Computed values

Pd12InSn2 in I4/m; PET-OMAD-S (machine-learned potential); E_f: -0.42 eV atom⁻¹
WMo3S2Se6 in P3m1; rev-vdW-DF2; E_f: -0.73 eV atom⁻¹
GaSiP in R3m; SCAN; E_f: -0.28 eV atom⁻¹
Co4Pt6Ni2CuAu3 in P1; PBEsol; E_f: 0.02 eV atom⁻¹
CsRbCd2Bi2 in P4mm; PET-MAD-S 1.6 (machine-learned potential); E_f: -0.45 eV atom⁻¹
In2BP2As in Cm; MS0 (remark: doubtful: it includes the strain energy of another functional's geometry); E_f: -0.06 eV atom⁻¹
SrZrNi2Sb2 in R3m; WC (remark: doubtful: it includes the strain energy of another functional's geometry); E_f: -0.71 eV atom⁻¹
AgCu2VSe4 in P-42m; r2SCAN; E_f: -0.52 eV atom⁻¹